## monoclinic RbVCl6(0 1 0) surface (#12), 6.9 Å thick layer
PBEsol results
calculated direct gap Eg,dir: 0.871 eV

## rhombohedral niobium disulfide (#160)
vdW-DF2 results
formation energy from the elements: -1.2 eV per atom
observed: NbS2 (phase not stated): formation enthalpy = -356 kJ/mol (298.15 K)

## LiCaSi2 (Pnma), Mg substituting for Li, 25% Mg
LAK results
density of electronic states g(E) within roughly 0.4 eV on either side of the Fermi level: 0.224 states/eV per atom

## tetragonal Ti4O5 (#87), Ti-site W, 1 of 16 replaced
HSE06 results
density of electronic states g(E) within roughly 0.4 eV on either side of the Fermi level: 0.205 states/eV per atom

## tetragonal Y4Ga2O(1 0 0) surface (#139), 9.0 Å thick layer
BEEF-vdW results
remark: doubtful: the cells may differ in a second way, such as a distortion that only some of them made, so their differences needn't come from the stated change
electron work function: 3.0 eV

## trigonal ordered In0.125Ga0.375Al0.5Se (#156)
r²SCAN+D4 results
calculated widest gap in the density of states around EF: 1.082 eV
calculated energy of the lowest unoccupied state relative to the highest occupied state: 1.082 eV

## tetragonal HfAuAg(1 0 0) surface (#129), 6.9 Å thick layer
PBEsol results
density of electronic states g(E) within roughly 0.2 eV on either side of the Fermi level: 0.692 states/eV per atom

## LaCoPoO6 (P312), neutral La interstitial, 27-atom cell
r²SCAN+rVV10 results
remark: doubtful: the run may have ended in a false, metastable or unconverged electronic or spin state
M_tot per cell: 13 μ_B
maximum local spin moment: 3.071 μ_B